| compound | space group | theory | result |
|---|---|---|---|
| ScVO$_3$ | Pnma | r2SCAN+D3(BJ)-ATM | total magnetic moment per atom 0.4 μB/atom |
| Hf$_3$TaS$_2$Se$_4$Te$_2$ | P3m1 | r2SCAN+D3(BJ) | mean atomic volume 25 A^3/atom |